## κ-Zr9Mo4O3, N incorporated on the O sublattice, sublattice concentration 1/6
PBEsol results
density of states within about 0.4 eV of the Fermi level: 0.703 states/eV per atom

## Cs2NaYCl6 (Fm-3m), neutral H in an interstitial position, cell size N_atoms = 30
PBEsol results
largest shift of a host atom: 0.167 Å